Simulation summary

With HSE06 hybrid DFT, we obtain for the Zn$_{\mathrm{Co}}$ defect (9-fold site) in trigonal HfCoAl (P31m) (sublattice concentration 1/9) (remark: doubtful: it includes the strain energy of another functional's geometry) a substitution energy of -0.15 eV.
Calculations on S substituting for Se (6-fold site) in Sb10Se3 (R-3m) (1 in 12) with r2SCAN+D3(BJ) yield a density of states within about 0.4 eV of the Fermi level of 0.143 states/eV per atom.